Within mBJ, rhombohedral ordered Sc0.5In0.5N in R-3m, no. 166 is found to have a computed band gap of 2.8 eV.